At the LDA level, Ta3Mo3Co7 in R3m shows a formation energy from the elements of -0.25 eV per atom.
According to PBEsol, MgSc2GeO6 in P2_1/c, monoclinic has a formation energy from the elements of -2.89 eV per atom.
At the r²SCAN level, NbMo2CN2 in P-6m2, hexagonal (remark: doubtful: it includes the strain energy of another functional's geometry) shows a formation energy from the elements of -0.73 eV per atom.
At the PBE+D3 level, In2GaAlSb4 in Cm, monoclinic shows a formation energy from the elements of -0.13 eV per atom.
At the MACE-MPA-0 (machine-learned potential) level, Sn3GeO8 in P3m1, trigonal shows a formation energy from the elements of -1.42 eV per atom.
At the PET-OMat-S (machine-learned potential) level, GaAlPN in Pmm2, orthorhombic shows a formation energy from the elements of -0.51 eV per atom.
According to PBEsol, CsCl-type LiPd in Pm-3m has a formation energy from the elements of -0.36 eV per atom.
According to PBEsol, Ti2NbVO8 in Pmmm has a formation energy from the elements of -2.80 eV per atom.
At the revTPSS level, In4PAsSb2 in Cm, monoclinic (remark: doubtful: it includes the strain energy of another functional's geometry) shows a formation energy from the elements of -0.06 eV per atom.
At the PBEsol+D3 level, Li2BrCl in Fd-3m (remark: doubtful: it includes the strain energy of another functional's geometry) shows a formation energy from the elements of -1.88 eV per atom.
At the PBEsol level, SiGe11 in P3m1, trigonal shows a formation energy from the elements of 0.03 eV per atom.
According to PBEsol, an atomically thin sheet of ScInSb2Te6 has a formation energy from the elements of -0.37 eV per atom.
According to PBE, TaNbSe5 in Pm, monoclinic has a formation energy from the elements of -0.40 eV per atom.
At the PBEsol level, SrCaHfMnO6 in Pmmm, orthorhombic shows a formation energy from the elements of -2.88 eV per atom.
According to PBE, HfPtS4 in P2/m, monoclinic (remark: doubtful: it includes the strain energy of another functional's geometry) has a formation energy from the elements of -1.02 eV per atom.
According to LDA, MnFeNi6 in P4/mmm, tetragonal has a formation energy from the elements of -0.04 eV per atom.